DFT results

r²SCAN+rVV10 gives WTe2 (R3m) a net magnetic moment of 0.00 μB per atom.
r²SCAN+U+rVV10 predicts that MoReCl7 (P2/c) has a net magnetic moment of 0.00 μB per atom.
r2SCAN meta-GGA gives Cu4TiS4 (I-42m) a net magnetic moment of 0.00 μB per atom.
r2SCAN meta-GGA gives Gd2CdSe4 (Fd-3m) a net magnetic moment of 0.00 μB per atom.
r2SCAN meta-GGA gives CeCrB4 (Cmmm) a net magnetic moment of 0.00 μB per atom.
DFT (PBE) gives CsBaVSe4 (P21/m) a net magnetic moment of 0.00 μB per atom.
r²SCAN+rVV10 gives 1T-TiSe2 a net magnetic moment of 0.00 μB per atom.
r²SCAN+rVV10 predicts that CaMgP2Se6 (Pc) has a net magnetic moment of 0.00 μB per atom.